At the harmonic phonons in HSE06 (as a correction to r²SCAN's) level, LiErS2 (R-3m) shows an rms vibrational amplitude of lithium along a single axis at 298 K with the HSE06 hybrid functional of 0.194 Å and a mean vibration frequency ⟨ω⟩ of lithium atoms at the HSE06 level of 191 cm⁻¹.

At the r²SCAN+rVV10 level, double perovskite LiSr2ReO6 (I4/m) shows a bulk elastic modulus of 104 GPa.

According to HSE, HfMoN2 (P-6m2) has a calculated electronic band gap of 0.0 eV.

According to r²SCAN+rVV10, Tb3AlS6 (Cmc21) has an elastic shear modulus of 34 GPa and a Young's modulus of 89 GPa.